Calculated properties

1. the reaction CH3CHCH2* → CH2CHCH2* + H* on Al/Ni-terminated NiAl(110): RPBE//rev-vdW-DF2 (remark: the reactant is unbound in this method, so this means little) activation barrier from the adsorbed reactant 1.15 eV